Compound; System; Method; Remark; Calculated mean energy of the I p level in the gap (above the valence band edge) [eV]; Calculated bottom of the I p level in the gap (above the valence band edge) [eV]; Calculated top of the I p level in the gap (above the valence band edge) [eV]; Filling of the I p level in the gap [%]; Share on I of the I p level in the gap [%]
monoclinic β polymorph of Ga2O3 (C2/m) with O-site I doping (site fraction 2.78%, dopant density 1.6×10²¹/cm³); periodic array of neutral dopants, site beside 3 Ga (1 of them tetrahedral), at the undoped r2SCAN lattice, no spin-orbit coupling; TASK on r²SCAN geometries; "not checked against measurements; forms that distort the whole host were lower; the valence band edge is ill-defined"; 0.59; 0.20; 0.89; 100; 38